{"compound": "the gas-phase oxidative addition Ru(CH2CHCH2)2 + HI → RuH(CH2CHCH2)2I", "method": "ωB97X-D3(BJ)", "remark": "a species has a lower, rearranged form", "I-H distance (broken bond, in the product) [Å]": 2.93, "I-H Mayer bond order (broken bond, in the product)": 0.04, "Ru-I distance (new bond in the product) [Å]": 2.63, "Ru-I Mayer bond order (new bond in the product)": 0.90, "Ru-H distance (new bond in the product) [Å]": 1.52, "Ru-H Mayer bond order (new bond in the product)": 0.92}